Computed values

We ran r2SCAN+rVV10 on rev-vdW-DF2 geometries on an ordered monolayer of the sulfonic acid C12H26O3S (R-SO3H → RSO3* + ½ H2, R = dodecyl) on bare (100)-oriented copper surface (coverage 5.26 molecules nm⁻², 2 per surface cell) (remark: this kind of calculation missed its lab check; such changes were mostly too negative) and found that its coating-induced work function change is -1.52 eV.
When an ordered monolayer of the alcohol C12H26O (R-OH → RO* + H*, R = dodecyl, H* on a surface anion) on clean monoclinic HfO$_2$(-111) (coverage 4.58 molecules nm⁻², 2 per surface cell) is calculated with r2SCAN+rVV10 on rev-vdW-DF2 geometries (remark: this kind of calculation missed its lab check; such changes were mostly too negative; protons moved, so the layer isn't quite the equation's product), the work function shift relative to the uncoated surface, from the vacuum potential step in the absence of band bending is -1.63 eV.
We ran optB88-vdW on rev-vdW-DF2 geometries on an ordered monolayer of the phosphonic acid C11H25O3P (R-PO(OH)2 → RPO3H* + ½ H2, R = undecyl) on bare (110)-oriented tungsten surface (coverage 4.04 molecules nm⁻², 2 per surface cell) (remark: this kind of calculation missed its lab check; such changes were mostly too negative; noisy by about 0.05 eV) and found that its coating-induced work function change is -2.76 eV.
We ran r2SCAN+rVV10 on rev-vdW-DF2 geometries on an ordered monolayer of the thiol C12H23F3S (R-SH → RS* + H*, R = 12,12,12-trifluorododecyl, H* on a surface anion) on bare α-Al2O3(0001) (3.83 molecules per nm², 3 per cell) (remark: this kind of calculation missed its lab check; such changes were mostly too negative; includes a rearrangement of the surface; a surface atom has sunk, which raises the work function, and another form may be as low) and found that its work function shift relative to the uncoated surface, from the vacuum potential step in the absence of band bending is 3.53 eV.
We ran BEEF-vdW on rev-vdW-DF2 geometries on an ordered monolayer of the thiol C11H22S (R-SH → RS* + ½ H2, R = undec-10-enyl) on bare (0001)-oriented ruthenium surface (coverage 3.97 molecules nm⁻², 1 per surface cell) (remark: this kind of calculation missed its lab check; such changes were mostly too negative) and found that its coating-induced work function change is -1.85 eV.
When an ordered monolayer of the alkyne C6H10 (R-C≡CH → RCC* + ½ H2, R = butyl) on bare (0001)-oriented cobalt surface (coverage 3.81 molecules nm⁻², 1 per surface cell) is calculated with rev-vdW-DF2 (remark: this kind of calculation missed its lab check; such changes were mostly too negative), the coating-induced work function change is -1.17 eV.
We ran optB88-vdW on rev-vdW-DF2 geometries on an ordered monolayer of the thiol C11H22S (R-SH → RS* + ½ H2, R = undec-10-enyl) on bare (110)-oriented molybdenum surface (coverage 3.58 molecules nm⁻², 1 per surface cell) (remark: this kind of calculation missed its lab check; such changes were mostly too negative; noisy by about 0.05 eV) and found that its coating-induced work function change is -1.30 eV.
When an ordered monolayer of the thiol C8H18S (R-SH → RS* + H*, R = octyl, H* on a surface anion) on bare rutile TiO2(110) (3.49 molecules per nm², 2 per cell) is calculated with r2SCAN+rVV10 on rev-vdW-DF2 geometries (remark: this kind of calculation missed its lab check; sensitive to the slab's thickness; such changes were mostly too negative; protons moved, so the layer isn't quite the equation's product), the work function shift relative to the uncoated surface, from the vacuum potential step in the absence of band bending is -1.16 eV.
When an ordered monolayer of the carboxylic acid C13H26O2 (R-COOH → RCOO* + H*, R = dodecyl, H* on a surface anion) on bare monoclinic WO3(001) (1.84 molecules per nm², 1 per cell) is calculated with optB88-vdW on rev-vdW-DF2 geometries (remark: this kind of calculation missed its lab check; such changes were mostly too negative; protons moved, so the layer isn't quite the equation's product), the work function shift relative to the uncoated surface, from the vacuum potential step in the absence of band bending is -1.28 eV.
We ran rev-vdW-DF2 on an ordered monolayer of the thiol C6H6S (R-SH → RS* + H*, R = phenyl, H* on a surface anion) on uncoated Cu$_2$O(111) substrate (coverage 4.84 molecules nm⁻², 3 per surface cell) (remark: this kind of calculation missed its lab check; such changes were mostly too negative; a non-stoichiometric surface may be more stable; the molecules pull a cation off the surface, and may etch it) and found that its work function shift relative to the uncoated surface, from the vacuum potential step in the absence of band bending is -1.45 eV.
We ran rev-vdW-DF2 on an ordered monolayer of the phosphonic acid C12H27O3P (R-PO(OH)2 → RPO3* + H2, R = dodecyl) on uncoated TiN(100) substrate (coverage 4.48 molecules nm⁻², 2 per surface cell) (remark: this kind of calculation missed its lab check; such changes were mostly too negative) and found that its coating-induced work function change is 1.79 eV.
We ran r2SCAN+rVV10 on rev-vdW-DF2 geometries on an ordered monolayer of the amine C4H11N (R-NH2 → RNH2*, R = butyl) on bare monoclinic ZrO2(-111) (2.25 molecules per nm², 1 per cell) (remark: this kind of calculation missed its lab check; such changes were mostly too negative) and found that its work function shift relative to the uncoated surface, from the vacuum potential step in the absence of band bending is -1.35 eV.